Al6BAs7 (R3m)
functional: PBEsol+D3(BJ)
computed min. direct gap: 0.518 eV